Calculations on interstitial H near the interface of SiO2 with the ±c faces of 4H-SiC (1.0 Å into the 4H-SiC from interface 1, the Si face, (0001), of 4H-SiC against SiO2, bonded to 1 C + 1 Si at charge +1, bonded to 3 Si at charge -1) with TASK (remark: one site in one model; its depth differs with its charge; the same calculation in HSE06 missed its lab check) yield a +1/-1 trap level above the valence band edge of 4H-SiC of 1.59 eV.